Calculated properties

Formula & Case & Functional & Remark & Result \\
\hline
amorphous HfO2 with 6.7 OH per nm² & reaction O-H* + Hf(NMe2)4 → O-Hf(NMe2)3* + HNMe2 (Hf(NMe2)4 = tetrakis(dimethylamido)hafnium) at a full inhibitor layer of dichlorodimethylsilane (bound by SiMe2Cl2 + H* → SiC2H6Cl* + HCl; 3.3 per nm²), 1.19 nm² cell & optB88-vdW//r²SCAN+rVV10 & not checked against measurements; one patch of a glass that a learned potential made & transition-state energy (relative to the separated reactants) 1.25 eV; activation barrier (from the adsorbed state) 2.24 eV; shift of the transition-state energy by the inhibitor (inhibited less uninhibited surface, each at its best site) 3.27 eV \\
methylated amorphous SiO2 (a model of SiOCH), with 2.8 Si-CH3 and 1.4 OH per nm², carrying the product of O-H* + Mo(PhEt)2 → O-Mo(PhEt)(PhEt·H)* & H2 adsorbed, supercell area 1.45 nm², p_gas = 10 Pa & transition-state theory on optB88-vdW//r²SCAN+rVV10 & not checked against measurements; one patch of a glass that a learned potential made; the precursor's own reaction is doubtful; the slab may have a lower form & log10 of the equilibrium fractional coverage by the intact molecule, ignoring reactions (250 °C) -7.6 \\
TiN(100) (clean surface) & reaction GaCl3 → GaCl2* + Cl* at a full inhibitor layer of butanethiol (bound by BuSH → C4H9S* + ½ H2; 5.6 per nm²), supercell area 1.78 nm², p_gas = 10 Pa & transition-state theory on rev-vdW-DF2//r²SCAN+rVV10 & not checked against measurements; from a constrained structure, not a true saddle; the inhibitors move aside, over an unknown barrier; the reference layer relaxed to a lower form; the top may be a constrained point on the way into the layer; with estimated vibrations & log10 of the rate constant of the reaction from the adsorbed state in s⁻¹ (250 °C) -3.0 \\
clean W(110) surface & reaction Ru(tmm)(CO)3 → C7H5O3Ru* + H* (by C-H scission; Ru(tmm)(CO)3 = tricarbonyl(trimethylenemethane)ruthenium) at a full inhibitor layer of aniline (bound by aniline → C6H6N* + ½ H2; 2.7 per nm²), less one molecule per cell,, supercell area 1.48 nm², p_gas = 10 Pa & transition-state theory on r²SCAN+rVV10 & not checked against measurements; with estimated vibrations & Arrhenius activation energy of the reaction from the adsorbed state (250 °C) 0.53 eV; log10 of the prefactor of the reaction from the adsorbed state in s⁻¹ (250 °C) 13.1; log10 of the rate constant of the reaction from the adsorbed state in s⁻¹ (250 °C) 8.0; log10 of the reverse rate constant in s⁻¹ (250 °C) 5.2; log10 of the reaction probability per collision (250 °C) 0.0 \\
clean Ru(0001) surface & reaction Ru(EtCp)2 → C14H17Ru* + H* (by C-H scission; Ru(EtCp)2 = bis(ethylcyclopentadienyl)ruthenium) at a full inhibitor layer of acetone (bound by acetone → C3H5O* + ½ H2; 4.4 per nm²), less one molecule per cell,, supercell area 1.57 nm², p_gas = 10 Pa & transition-state theory on rev-vdW-DF2//r²SCAN+rVV10 & not checked against measurements; an unconfirmed saddle; the inhibitors move aside, over an unknown barrier; with estimated vibrations & Arrhenius activation energy of the reaction from the adsorbed state (250 °C) 0.56 eV; log10 of the rate constant of the reaction from the adsorbed state in s⁻¹ (250 °C) 7.4; log10 of the reverse rate constant in s⁻¹ (250 °C) 8.6; log10 of the reaction probability per collision (250 °C) -2.3 \\
clean Cu(111) surface & tetrakis(dimethylamido)hafnium adsorbed on a full inhibitor layer of butyltrihydroxysilane (bound by Si(nBu)(OH)3 → SiC4H11O3* + ½ H2; 5.4 per nm²), supercell area 1.48 nm², p_gas = 10 Pa & transition-state theory on r²SCAN+rVV10 & not checked against measurements; the reference layer relaxed to a lower form; with estimated vibrations & log10 of the equilibrium fractional coverage by the intact molecule, ignoring reactions (250 °C) -10.8 \\